Computed values

GW (G₀W₀@PBE) run on ordered Hg₀.₅Mg₀.₅S (P3m1) finished: calculated band gap = 1.5 eV